| Crystal | Space group | Case | Theory | Remark | Result |
|---|---|---|---|---|---|
| C dangling bond (backed by three Si) with added H near the interface of nitrided SiO2 on 4H-SiC(11-20) | - | interface 1, depth 0.8 Å on the 4H-SiC side | HISS | one site in one model; a lower structure may be missing; the same calculation in HSE06 missed its lab check | ΔE_r for passivation at E_F = (E_c + E_v)/2 of 4H-SiC (atoms exchanged with H2 molecules, negative = exothermic) -2.25 eV |
| isolated Ti_ad on Ag(111) (biaxial tension, ε = 3%) | - | - | PBEsol | not checked against measurements | hopping barrier along the easiest diffusion direction 0.028 eV |
| amorphous InGaZnO_x (In/Ga/Zn molar ratio 1/3/6) | - | Zn atom (bonded to 4 O at 1.92 to 2.08 Å), quenched sample no. 6, free of defects | LAK on r2SCAN geometries | such values missed their lab check; a learned potential made the glass | ⁶⁷Zn NQCC (C_Q) -24.3 MHz |
| clean C54-TiSi2(001) | - | Cl atom (bonded to Mo, and to Ti of the surface; one of 4 alike) of intact adsorbed MoCl5, coverage = 0.64/nm2 | r2SCAN ΔSCF on r2SCAN+rVV10 geometries | not checked against measurements; the thin slab distorts; the surface is metastable, as it has a lower form; at best metastable, as a reacted form is lower | Cl 2p3/2 binding energy shift relative to Cl bonded to H in gas-phase HCl (work function of the adsorbate-free surface added) -5.08 eV; Cl 2p3/2 BE shift, initial-state part (adsorbate-free surface WF added, reference: Cl bonded to H in gas-phase HCl) -0.91 eV; electronic relaxation part of the work-function-corrected chlorine 2p3/2 XPS shift vs. Cl attached to H in HCl vapour (Φ of the adsorbate-free surface added) -4.17 eV |
| hydroxylated wz-ZnO(0001) (5.6 μ-OH nm⁻²) | - | Zn atom (in HOZn; bonded to O, and to 2 O of the surface) of the adsorbed product of the step O-ZnMe* + H2O → O-Zn(OH)* + CH4 (earlier: ZnMe2 binds at O-H and loses Me as CH4), coverage = 0.92/nm2 | r2SCAN ΔSCF on r2SCAN+rVV10 geometries | not checked against measurements; the slab has an unscreened polarization field; the product may have lower forms | core-level Zn 2p3/2 binding-energy shift (relative to Zn bonded to 2 C in gaseous ZnMe2) -3.55 eV; initial-state part of the Zn 2p3/2 shift (relative to Zn bonded to 2 C in gaseous ZnMe2) -2.37 eV; final-state (screening) part of the Zn 2p3/2 shift (relative to Zn bonded to 2 C in gaseous ZnMe2) -1.18 eV |
| AlH2(CH3)(a) → AlH(CH3)(a) + H(a) on RuAl(110)-Al/Ru | - | - | rev-vdW-DF2 | - | d_TS(Al-H), breaking bond 2.44 Å; TS imaginary mode frequency with a frozen slab (absolute value) 368 cm^-1; net atomic Bader charges summed over the adsorbate in the transition state 0.65 e; ΔE_ZPE‡ for the forward reaction -0.04 eV |
| pre-reaction complex of the gas-phase protolysis PtCl2(CO)2 + CH3C(O)OH → Pt(CH3C(O)O)Cl(CO)2 + HCl | - | singlet state | ωB97M-V//ωB97X-D3(BJ) | not checked against measurements | relative enthalpy at 298 K (vs. separated reactants) -39.2 kJ/mol |
| hydroxyl-terminated α-Al2O3(0001), 15.3 bridging OH per nm² | - | reaction Fe(CO)5 → Fe(CO)4* + CO (neutral ligand's displacement), 1.37 nm² supercell | r2SCAN+rVV10 | - | TS distance between the Fe and O atoms that become bonded 2.86 Å; TS bond length of the Fe–C bond that is cleaved 2.83 Å; ν_i(TS), lower bound 126 cm^-1 |
| cubic diamond (carbon) | - | nearest-neighbor S_C–V_C pair, most favourable atomic arrangement for each defect charge | DD-r2SCAN | - | acceptor ionization energy (0/−) 3.80 eV; linear pressure coefficient of ε(0/-1) − E_VBM 11 meV/GPa; pressure coefficient of E_C − ε(0/-1) -5 meV/GPa |
| amorphous In-Zn-O with In:Zn = 1:3 | - | Zn atom (bonded to 4 O at 1.94 to 2.10 Å) (the lower in coupling of 2 such), quenched sample no. 5, free of defects | r2SCAN with semicore states | such values missed their lab check; a learned potential made the glass; the sign means little, as η is near 1 | ⁶⁷Zn NQCC (C_Q) -22.3 MHz |
| amorphous Ga-Zn-O with Ga:Zn = 1:1 | - | O atom (bonded to 2 Ga and 1 Zn at 1.82 to 1.93 Å), quenched sample no. 5, free of defects | r2SCAN with semicore states | such values missed their lab check; a learned potential made the glass; the sign means little, as η is near 1 | C_Q(¹⁷O) 4.76 MHz |
| BaZrO3 perovskite with 1 Zn on Zr sites and 1 oxygen vacancy per 8 f.u. | - | lowest in energy of the arrangements tried, relaxed to σ_ij = 0, Cm space group | r2SCAN+rVV10 | not checked against measurements; its symmetry isn't settled | O-projected weight of the valence band edge 0.78; Zn-projected weight of the valence band edge 0.19; O weight at the conduction band minimum (CBM) 0.39; Zr weight at the conduction band minimum (CBM) 0.23; Zn weight at the conduction band minimum (CBM) 0.20; Ba weight at the conduction band minimum (CBM) 0.19 |
| h-BN | P63/mmc | N on B's site next to a vacancy of B, at the measured lattice, charge 0, spin 1/2, about Cs symmetry, nucleus: B with 3 N at 1.40 to 1.46 Å, 2.84 Å from the atom with the most spin | HSE06 | - | ¹¹B quadrupolar coupling constant C_Q 3.71 MHz; EFG asymmetry (V_xx − V_yy)/V_zz 0.29; spin density integrated over the atom's Voronoi cell -0.004 electrons; site-projected net spin of s character (PAW sphere) -0.002 electrons; p-projected spin magnetization within the atom's PAW sphere -0.007 electrons |
| gas-phase ligand exchange SiH2I2 + Al(N(CH3)2)3 → SiHI2N(CH3)2 + AlH(N(CH3)2)2 | - | - | ωB97M-V//ωB97X-D3(BJ) | not checked against measurements | Δ_rH(298 K) 2.4 kJ/mol; ΔG_r at 1 bar and 100 °C -6.3 kJ/mol; ΔG_r at 1 bar and 200 °C -8.5 kJ/mol; ΔG_r at 1 bar and 300 °C -10.6 kJ/mol; ΔG_r at 1 bar and 400 °C -12.7 kJ/mol |
| AlCp(CH3CH(CH2)CH3)2(ad) → Al(CH3CH(CH2)CH3)2(ad) + Cp(ad) on RhAl(110) (Al/Rh-terminated) | - | - | harmonic transition-state theory on RPBE//rev-vdW-DF2 | an adsorbate's ring lies on the surface, and has nearly left its metal; no saddle was found on the path | log10(k_1/s⁻¹), forward step, T = 200 °C 12.9; log10(k_1/s⁻¹), forward step, T = 300 °C 13.0; log10(k_1/s⁻¹), forward step, T = 400 °C 13.0 |
| wurtzite gallium mononitride | - | nearest-neighbor Li_Ga–Mn_Ga pair, charge 0, spin 1, about Cs symmetry, nucleus: Ga with 4 N at 1.92 to 2.03 Å, 3.19 Å from the atom with the most spin, mean of 2 alike | DD-PBE0 on HSE06 geometries | - | ⁶⁹Ga quadrupolar coupling constant C_Q 23.5 MHz; spin density integrated over the atom's Voronoi cell 0.008 electrons |